TaRu<sub>5</sub>Si<sub>4</sub>, film, in (101) orientation,, ~9 Å thick, indexed on the ordered crystal's axes, outermost Ru replaced by Mo; HSE06 hybrid DFT; calculated energy band gap 0.0 eV
CuIn<sub>2</sub>PSe<sub>2</sub> (I-4m2), (100) face, thickness t = 10.3 Å; GGA-PBEsol (remark: doubtful: the gap is so narrow that the bands may be crossed or inverted); calculated energy band gap 0.0 eV
monocalcium aluminate (P2<sub>1</sub>/m), (010) face, thickness t = 5.7 Å; HSE06 hybrid DFT; calculated energy band gap 5.2 eV
SnGeSe2 (P21/c); HSE06 hybrid DFT; calculated energy band gap 1.3 eV
MgHfZrZn (P4mm), (110) face, thickness t = 6.5 Å; HISS+SOC; calculated energy band gap 0.0 eV
zinc polonide (F-43m), (110) face, thickness t = 20.0 Å; GGA-PBEsol; calculated energy band gap 0.4 eV
gallium diiodide (C2); r2SCAN+rVV10; calculated energy band gap 2.7 eV
CrMnAl<sub>2</sub> (P4mm), (110) face, thickness t = 4.1 Å; HSE06 hybrid DFT; calculated energy band gap 0.0 eV
ScNbBi (Fmmm); r2SCAN-L; calculated energy band gap 0.0 eV
Au4Cu5Zn (C2/m), (010) surface, 7.7 Å film; HSEsol; calculated energy band gap 0.0 eV
W3MoC4, (100) film, about 7 Å thick ({11-20} on the underlying hexagonal axes); GGA-PBEsol; calculated energy band gap 0.0 eV
Al<sub>5</sub>P<sub>4</sub>As (Cm), (010) face, thickness t = 7.8 Å; GGA-PBEsol; calculated energy band gap 1.2 eV